Calculated properties

r2SCAN on r2SCAN+rVV10 geometries predicts that a surface Ti atom (bonded to 5 N, and to N of the adsorbate; 0.2 Å above the adsorbate-free surface's top heavy atom) beside the adsorbed product of the step SiMe3(NMe2) → SiMe3* + NMe2* on clean TiN(100) slab (0.86 nm⁻² coverage) (remark: the product may have lower forms) has a Bader charge of Ti (ground state) of 1.96 e and a Bader charge of Ti (with the core hole, counting its charge) of 1.58 e.